First-principles data

Q: What does optB88-vdW//rev-vdW-DF2 give for C$_2$H$_5$* + O* -> C$_2$H$_4$* + OH* on Rh (100) (remark: not checked against measurements)?
A: The reaction energy (each species adsorbed separately) is -0.47 eV.

Q: What does optB88-vdW//rev-vdW-DF2 give for the reaction HCHO* → HCO* + H* on Ru(0001) precovered with 1.3 DMBD per nm² (1.59 nm² cell, dmbd: 2,3-dimethylbutadiene) (remark: not checked against measurements; an adsorbed state may be short-lived)?
A: The reaction energy (each species adsorbed separately) is -0.14 eV.